DFT results

At the DFT (r2SCAN) level, monoclinic ordered Ta<sub>0.25</sub>Nb<sub>0.75</sub>P (Cm, No. 8) shows a formation energy from the elements of -1.08 eV atom⁻¹.